Calculated properties

TaAl [P4/mmm], neutral N interstitial, 32-atom cell
functional: PBEsol
maximum host-atom displacement: 0.182 angstrom

orthorhombic Al18Ta4WTi [Cmmm], V_Ta× (site 2 of 2), 48 atoms per supercell
functional: PBEsol
average nearest-neighbor outward relaxation at the defect site: -0.034 angstrom
maximum host-atom displacement: 0.148 angstrom

trigonal Cu6TeS2Se3 [P3m1]
functional: MACE-MPA-0 (machine-learned potential)
E_form: -0.11 eV/atom

hexagonal GdCl3
functional: revPBE
largest local spin magnetic moment μ_spin: 6.943 μ_B

monoclinic Mo2W2S7Se [Pm]
functional: PBE+D3(BJ)
lattice constant a: 5.490 angstrom
b-axis lattice constant: 3.171 angstrom
lattice constant c: 12.28 angstrom
density: 6.782 g/cc
average distance from each atom to its closest neighbor: 2.412 angstrom
interaxial angle β in the conventional cell: 98.53 degrees

half-Heusler SnNiTi [F-43m], Sn_Ti×, 24 atoms per supercell
functional: mBJ
calculated electronic gap between occupied and empty levels: 0.140 eV

cubic Ti2Ni [Fm-3m], Ni_Ti×, Ni-rich case, periodic cell with 24 atoms
functional: PBEsol
E_form: -0.36 eV

WMoN2 [P63/mmc], Ti substituting for Mo, 1 in 8
functional: PET-MAD-S 1.6 (machine-learned potential)
substitution energy: -3.03 eV